optB86b-vdW gives phosphorus-site sulfur in HfFeP (Pnma, no. 62) (1/8 substitution) a density of states within about 0.4 eV of the Fermi level of 0.666 states/eV per atom. PBEsol gives CaCuAs (P63/mmc) a density of states within about 0.4 eV of the Fermi level of 0.234 states/eV per atom. MS-PBEl gives aluminum-site silicon in SrPt₃Al₂ (P6/mmm, no. 191) (doped with 16.7% silicon) a density of states within about 0.4 eV of the Fermi level of 0.293 states/eV per atom. r²SCAN+rVV10 gives gallium-site cadmium in Ru₃FeGa₂ (P4/mmm, no. 123) (1/8 substitution) a density of states within about 0.4 eV of the Fermi level of 0.800 states/eV per atom, a spin polarisation near the Fermi level of -3.06 %, a net spin moment of the cell of 1.079 μB and a largest spin moment on one atom of 3.096 μB. AM05 predicts that MnFe₄Pt₃Ni₂ (C2/m, no. 12) has a density of states within about 0.4 eV of the Fermi level of 0.904 states/eV per atom, a spin polarisation near the Fermi level of -35.85 % and a largest spin moment on one atom of 3.274 μB. TASK gives a neutral scandium vacancy (5-fold site) in Sc₂S (P4/nmm, no. 129) (supercell size: 24 atoms) a density of states within about 0.4 eV of the Fermi level of 0.598 states/eV per atom. AM05 gives iron-site copper (site 2 of 2) in MnFe₄Ni₁₅ (P4/mmm, no. 123) (doped with 25% copper) a density of states within about 0.4 eV of the Fermi level of 0.951 states/eV per atom, a spin polarisation near the Fermi level of -41.67 %, a net spin moment of the cell of 20.46 μB and a largest spin moment on one atom of 3.252 μB. WC gives LuAg5 (C2/m) a density of states within about 0.4 eV of the Fermi level of 0.405 states/eV per atom. r²SCAN+SOC predicts that tungsten-site hafnium (site 2 of 2) in W₂Mo₇Pt₃ (Pm, no. 6) (1/4 substitution) has a density of states within about 0.4 eV of the Fermi level of 0.816 states/eV per atom. r²SCAN+rVV10 predicts that Sc₃TiFe₈ (R3m, no. 160) (remark: doubtful) has a density of states within about 0.4 eV of the Fermi level of 0.523 states/eV per atom, a spin polarisation near the Fermi level of -22.26 % and a largest spin moment on one atom of 2.517 μB. SOGGA11 predicts that RuRh₂Ga₃ (P3̄m1, no. 164) has a density of states within about 0.4 eV of the Fermi level of 0.258 states/eV per atom. HSE06 gives HfTa₂C₂ (Immm, no. 71) a density of states within about 0.4 eV of the Fermi level of 0.249 states/eV per atom. GAM gives a neutral copper antisite on the ruthenium site in Ru₂CuO₆ (P4₂/mnm, no. 136) (supercell size: 36 atoms) a density of states within about 0.4 eV of the Fermi level of 0.627 states/eV per atom. mBEEF gives B19 TiPt (Pmma) a density of states within about 0.4 eV of the Fermi level of 0.867 states/eV per atom. HSE06 predicts that a neutral indium antisite on the nickel site in NiAgIn₄ (P4/mmm, no. 123) (supercell size: 24 atoms) has a density of states within about 0.4 eV of the Fermi level of 0.297 states/eV per atom. HSE06 gives niobium-site zirconium in TiNb₂Sn (P4₂/mmc, no. 131) (1/16 substitution) a density of states within about 0.4 eV of the Fermi level of 0.877 states/eV per atom. GAM predicts that Pb substituting for Bi in Au4InBiSb2 (I4/mmm) (1 in 4) has a density of states within about 0.4 eV of the Fermi level of 0.461 states/eV per atom. LDA predicts that ZrTi2TaN4 (P2/m) has a density of states within about 0.4 eV of the Fermi level of 0.414 states/eV per atom. rev-vdW-DF2 gives nickel-site lead in δ-Al₃Ni₂ (P3̄m1, no. 164) (1/12 substitution) a density of states within about 0.4 eV of the Fermi level of 0.228 states/eV per atom. PBEsol gives Cu₂BiO₃ (P2₁/c, no. 14) a density of states within about 0.4 eV of the Fermi level of 0.424 states/eV per atom, a shear modulus (Hill average) of 21.93 GPa, a Young's modulus (Hill average) of 61.59 GPa, a Poisson's ratio (Hill average) of 0.404, a longitudinal speed of sound in a polycrystal of 4.127 km/s and a transverse speed of sound in a polycrystal of 1.655 km/s. optPBE-vdW gives V₃Mn₂Fe (P4/mmm, no. 123) a density of states within about 0.4 eV of the Fermi level of 0.997 states/eV per atom, a spin polarisation near the Fermi level of 14.36 % and a largest spin moment on one atom of 1.314 μB. HSE06 predicts that Ca₂RhIr₃Sn₄ (C222, no. 21) has a density of states within about 0.4 eV of the Fermi level of 0.389 states/eV per atom. r2SCAN predicts that silver-site bismuth (3-fold site) in Ag₅Pb₂O₆ (P3̄1m, no. 162) (1/10 substitution) has a density of states within about 0.4 eV of the Fermi level of 0.229 states/eV per atom. PBEsol predicts that Cu substituting for Mg in Mg2Ga5 (I4/mmm) (1 in 12) has a density of states within about 0.4 eV of the Fermi level of 0.278 states/eV per atom.